First-principles data

Crystal; System; Theory; Remark; Core-level Zn 2p binding-energy shift (relative to its element's mean in the defect-free film) [eV]
a-In–Ga–Zn–O with cation ratio In:Ga:Zn = 3:1:1; "Zn atom (with a share of the trapped electrons; neighbours O at 1.96, 1.97 and 2.18 Å; nearest metal Zn at 2.51 Å; 1.55 Å from the defect) at an O vacancy with one H 2.1 Å away (charge -1; as H on metal; the missing O was bonded to 1 In and 3 Zn; the metals nearest to the vacant site are Zn at 1.6 Å, Zn at 1.9 Å, In at 2.0 Å, Zn at 2.7 Å and Zn at 3.3 Å)"; HSE06 ΔSCF on r2SCAN geometries; "not checked against measurements; a learned potential made the glass; it may ionize in a larger cell; metals trap two of the electrons, and in HSE06 such forms are almost never as stable as charge +1; without the cell's charged background, about 0.2 eV higher per unit of positive charge"; -0.06
a-In–Ga–Zn–O with cation ratio In:Ga:Zn = 1:3:6; "Zn atom (neighbours O at 1.96, 1.98, 2.07 and 2.24 Å; H at 1.68 Å; nearest metal Zn at 2.74 Å; 1.68 Å from the defect) at two interstitial H from a split H2 (charge 0; as one H on metal and a hydroxyl; the metals nearest to either H are Zn at 1.7 Å, Zn at 1.8 Å, Ga at 2.3 Å, Zn at 2.5 Å and In at 2.7 Å)"; r2SCAN ΔSCF; "not checked against measurements; a learned potential made the glass"; -0.06
a-In–Ga–Zn–O with cation ratio In:Ga:Zn = 1:4:1; "Zn atom (neighbours O at 2.00, 2.01 and 2.06 Å; H at 1.64 Å; nearest metal Ga at 2.74 Å; 1.64 Å from the defect) at interstitial H (charge -1; as H on metal; nearest metals Zn at 1.6 Å, Ga at 1.8 Å, Ga at 2.4 Å, Ga at 2.8 Å and Ga at 2.9 Å)"; r2SCAN ΔSCF; "not checked against measurements; a learned potential made the glass; usually not the lowest form at this charge; includes a lasting rearrangement of the glass; without the cell's charged background, about 0.2 eV higher per unit of positive charge"; 0.55
amorphous GaZnO_x (Ga/Zn = 1/1); "Zn atom (neighbours O at 1.89, 1.95, 1.99 and 2.06 Å; nearest metal Ga at 2.82 Å), quenched, defect-free, sample ID 8"; r2SCAN ΔSCF; "not checked against measurements; a learned potential made the glass"; 0.04